Computed values

Within DFT-PBEsol, cubic AlCo in Pm-3m, No. 221 (on the lattice of TiCo) is found to have a magnetization M of 0.0 μB per atom.
MnFe4 in I4/mmm (-1% biaxial strain in the (001) plane) was studied in WC (remark: doubtful), where its magnetization M equals 1.4 μB per atom.
Within DFT-PBE, dwornikite (H2NiSO5) (+1% uniaxial strain along [001]) is found to have a magnetization M of 0.2 μB per atom.
Within DFT-PBE, hexagonal WReTe4 in P-6m2, No. 187 (at 4 GPa) is found to have a magnetization M of 0.1 μB per atom.
Within DFT-PBEsol, Heusler Co2FeIn is found to have a magnetization M of 1.3 μB per atom.
orthorhombic MnFePtPd in Pmmm, No. 47 was studied in DFT-PBE, where its magnetization M equals 0.0 μB per atom.
Within DFT-r2SCAN, monoclinic Cu2Cr6B4O17 in Cm, No. 8 is found to have a magnetization M of 0.0 μB per atom.
trigonal Mn2AsBr in P3m1, No. 156 (at 4 GPa) was studied in rVV10, where its magnetization M equals 0.0 μB per atom.